First-principles data

Q: What does r²SCAN+rVV10 give for the reaction Hf* + F* + SiI4(g) → HfI* + SiFI3(g) at a top Hf atom (originally bonded to 6 F) on (100) surface of HfF<sub>4</sub> (1.52 nm² slab cell) (remark: not checked against measurements)?
A: The energy change on ligand uptake is -0.18 eV.

Task: estimate the PBE0-D3(BJ)//ωB97X-D3(BJ) result for the reactant complex of the gas-phase protolysis Ni(tmeda)Cl2 + CH3OH → Ni(tmeda)(CH3O)Cl + HCl (triplet; tmeda: tetramethylethylenediamine) (remark: not checked against measurements).
Answer: relative enthalpy ΔH at 298 K (isolated reactants taken as zero) -52.6 kJ/mol

Task: estimate the B3LYP-D4/C-PCM with 12 explicit outer waters result for [Cu(CH<sub>2</sub>N<sub>5</sub>)(H<sub>2</sub>O)<sub>5</sub>]+ (solvent: water) (octahedral, doublet, ligand bound by 1 ring N; ligand, in any protonation state: 5-aminotetrazolate) (remark: a structure keeps a stray imaginary mode).
Answer: average Cu–N bond distance to the ligand ring 1.991 Å, average copper–water bond length 2.208 Å, number of H-bonds donated by the solute to the outer waters 9 and number of H-bonds accepted from outer-shell waters 5

Q: What does r²SCAN+rVV10 give for wurtzite-structure Al<sub>0.83</sub>Sc<sub>0.17</sub>N with 8.33% of its cation sites occupied by In (stress-free, Al<sub>36</sub>Sc<sub>8</sub>In<sub>4</sub>N<sub>48</sub> SQS supercell, one configuration)?
A: The ECN(N) is 3.8 and the mean interatomic distance from N to its bonded neighbors is 1.932 Å.

Q: What does r²SCAN+rVV10//rev-vdW-DF2 give for the reaction SiFCH3* → CH3* + SiF* on Ni/Si-terminated NiSi(111) (remark: not checked against measurements)?
A: The energy change of the surface reaction, each species adsorbed on its own is -0.91 eV.

Q: What does r²SCAN+rVV10 give for 1-dimethylamino-2-propanol adsorbed on hydroxylated α-Al2O3(0001), with 15.3 bridging OH per nm² (intact molecule, surface coverage 0.73 nm^-2)?
A: The net atoms-in-molecules (Bader) charge on the adsorbate is 0.01 e and the ΔE<sub>vac</sub> on adsorption is -0.26 eV.

Task: estimate the r2SCAN result for N_O in amorphous In-Ga-Zn-O (In:Ga:Zn = 1:1:4) (remark: a learned potential made the glass; not checked against measurements, and a related check on crystals missed).
Answer: σ of ε(+1/-1) over sites 0.16 eV and SD over sites of the (+1/-1) CTL above the VBM 0.15 eV

Task: estimate the rev-vdW-DF2//r²SCAN+rVV10 result for the reaction In* + 3 F* + 3 Hacac(g) → In vacancy + In(acac)3(g) + 3 HF(g) at a top In atom (originally bonded to 3 O and 3 F) on fluorinated (111) facet of bixbyite In<sub>2</sub>O<sub>3</sub> carrying 3.4 F per square nanometre (1.78 nm² slab cell) (remark: r2SCAN+rVV10 missed its lab check on which materials etch).
Answer: ΔE<sub>overall</sub> per atom removed 4.27 eV

Q: What does ωB97M-V//ωB97X-D3(BJ) give for the gas-phase dissociation EtCOOH⁺ → C2H5⁺ + HOCO (parent molecule: propionic acid) (remark: not checked against measurements)?
A: The dissociation energy at 0 K is 1.78 eV.

Task: estimate the binary-encounter-Bethe (BEB) theory on Hartree-Fock orbitals with an ωB97M-V threshold result for gaseous InMe(NH3) (name: ammine(methyl)indium) (remark: not checked against measurements).
Answer: Maxwellian-averaged ionization rate coefficient at an electron temperature of 2 eV 1.4e-15 m³/s, Maxwellian-averaged ionization rate coefficient at an electron temperature of 3 eV 6.4e-15 m³/s, Maxwellian-averaged ionization rate coefficient at an electron temperature of 5 eV 2.6e-14 m³/s and Maxwellian-averaged ionization rate coefficient at an electron temperature of 10 eV 9.8e-14 m³/s

Q: What does ωB97M-V//ωB97X-D3(BJ) give for gaseous Ru(Me-amd)⁺ (cation of: (N,N'-dimethylacetamidinato)ruthenium)?
A: The multiplicity of the electronic ground state is 3.

Task: estimate the B2GP-PLYP-D3(BJ)//ωB97X-D3(BJ) result for the loss of CO from FeCl(CO) to give FeCl in the gas phase (remark: not checked against measurements; spin-contaminated; a ground state's spin is unsure).
Answer: bond strength (BDE, 0 K) 1.32 eV

Q: What does r²SCAN on r²SCAN+rVV10 geometries give for an N atom (in C8H20HfN2; bonded to 2 C and Hf; one of 2 alike) of the adsorbed product of the step O-H* + O-Hf(NEt2)3* → (O)2Hf(NEt2)2* + HNEt2 (earlier: Hf(NEt2)4 binds at O-H and loses NEt2 as HNEt2) on amorphous SiO<sub>2</sub> with 4.1 OH groups/nm² (at a coverage of 0.69/nm²) (remark: one small patch, and a learned potential made the glass; the surface is metastable, as it has a lower form; the product may have lower forms)?
A: The Bader atomic charge q(N) in the electronic ground state is -1.32 e, the QTAIM charge of N in the presence of the core hole, including the hole's charge is -1.21 e, the number of electrons gained by the adsorbate on core-hole formation from Bader analysis, which overestimates the charge transfer is 0.13 and the initial-state N 1s CLS range over like atoms (max − min) is 0.19 eV.

Task: estimate the r2SCAN result for N solute at the Σ9(221)[1-10] STGB in fcc Ir (Γ = 1/0.89 atoms/nm²) (remark: only its sign was checked against measurements).
Answer: Rice-Wang strengthening energy per solute atom (positive = strengthening, negative = embrittling), solute in its most stable site on either fracture surface -2.32 eV and change in work of separation per area, solute in the most favourable surface site on either side of the fracture -0.42 J m-2

Q: What does harmonic transition-state theory on r²SCAN+rVV10//rev-vdW-DF2 give for the reaction Rh(EtCp)(chd)* → Rh(cyclo[C(CHCH3)CHCHCHCH])(chd)* + H* on Rh(211) (chd: 1,3-cyclohexadiene) (remark: the same calculation in rev-vdW-DF2 missed its lab check on barriers; the slab's lower magnetic state isn't used)?
A: The log10 of the forward rate coefficient in s⁻¹ at 200 °C is 6.8, the log10 of the forward rate coefficient in s⁻¹ at 300 °C is 7.9, the log10 of the forward rate coefficient in s⁻¹ at 400 °C is 8.7, the log10 of the backward rate constant in site⁻¹ s⁻¹ at 300 °C and unit coverages is -5.5 and the log10 of the probability of reaction per surface impingement from the gas at 300 °C is 0.0.

Task: estimate the LAK on r²SCAN geometries result for an O atom (neighbours Ga at 1.92 Å (which has 4 O), Ga at 1.94 Å (4 O), In at 2.34 Å (5 O), In at 2.39 Å (6 O); 3.1 Å from the defect) at an O vacancy (charge +1; the missing O was bonded to 1 In, 1 Ga and 1 Zn; nearest metals Ga at 2.0 Å, Zn at 2.0 Å, In at 2.9 Å, Ga at 3.1 Å and Ga at 3.2 Å) in amorphous In-Ga-Zn-O (In:Ga:Zn = 1:2:1) (remark: a learned potential made the glass; this form is never the stable one in HSE06).
Answer: site-projected s spin magnetisation (PAW sphere) 0.003 electrons and p spin population ρ<sub>p</sub> inside the atom's PAW sphere 0.044 electrons